Calculated properties

amorphous multicomponent oxide with In, Ga and Zn cations in a mole ratio of 10:1:1, Ga atom (neighbours O at 1.83, 1.85 and 1.87 Å; H at 1.64 Å; nearest metal Ga at 2.98 Å; 1.64 Å from the defect) at an O vacancy holding two H (charge +2; as one H on metal and a hydroxyl; the missing O was bonded to 2 Ga and 1 Zn; nearest metals Ga at 1.8 Å, Zn at 1.9 Å, Ga at 2.8 Å, Ga at 3.2 Å and In at 3.5 Å)
functional: HSE06 ΔSCF on r2SCAN geometries
remark: not checked against measurements; a learned potential made the glass; without the cell's charged background, about 0.2 eV higher per unit of positive charge
Ga 2p core-level binding energy shift relative to the Ga average in the defect-free film: 0.05 eV